Compound & Case & Theory & Remark & Result \\
\hline
a-ZnSnO$_{3}$ & Co$_{\mathrm{i}}$, site average, E$_{F}$ = E$_{v}$, relative to fcc Co metal & r2SCAN & the same calculation in HSE06 failed its lab check; a learned potential made the glass; only 1 of 6 sites gave a value & defect formation enthalpy in charge state 0 1.32 eV \\
a-La$_{2}$Si$_{2}$O$_{7}$ & Ni$_{\mathrm{Si}}$, E$_{F}$ = E$_{VBM}$, μ_Ni = E(fcc Ni), μ_Si = E(elemental Si), energies per atom, average over sites & r2SCAN & the same calculation in HSE06 failed its lab check; a learned potential made the glass & defect formation enthalpy in charge state -1 8.66 eV; defect formation enthalpy in charge state -2 10.57 eV; defect formation enthalpy in charge state -3 14.13 eV \\
a-HfO$_{2}$ & Ag$_{\mathrm{i}}$, site average, E$_{F}$ = E$_{v}$, relative to fcc Ag metal & r2SCAN & the same calculation in HSE06 failed its lab check; a learned potential made the glass & defect formation enthalpy in charge state +3 -1.74 eV \\